DFT results

Compound & Space group & System & Functional & Remark & Result \\
\hline
PbSbO2I & Cmcm & - & PBE0 & - & average volume per atom 22.2 Å³/atom \\
tetragonal scandium palladium phosphide (ScPd$_7$P$_2$) & I4/mmm, no. 139 & - & r2SCAN meta-GGA & - & a 3.973 Å; c 19.48 Å \\
TaSnSSe3 & - & Bi substituting for Se (next to 1 Sn and 2 Ta) in a sheet, 16.7% Bi & r2SCAN meta-GGA & doubtful & work function φ 5.04 eV \\
trigonal Mg-Y-In compound Mg$_2$Y$_3$In (10-10) & P-3m1, no. 164 & 9.1 Å thick film & DFT (PBEsol) & - & γ$_{surf}$ 1.20 J/m² \\